At the r2SCAN+rVV10 level, the reaction Mo(cht)(CO)3 → C10H7MoO3* + H* (by C-H scission; Mo(cht)(CO)3 = tricarbonyl(cycloheptatriene)molybdenum) at a full inhibitor layer of (dimethylamino)trimethylsilane (bound by SiMe3(NMe2) → SiC5H14N* + ½ H2; 2.0 per nm²) on bare W(110) (1.48 nm² cell) (remark: the inhibitors move aside, over an unknown barrier) shows a Bader charge of the reacting W atom at the transition state of 0.33 e, a Bader charge of the reacting C atom at the transition state of -0.31 e and a Bader charge of the reacting H atom at the transition state of -0.16 e.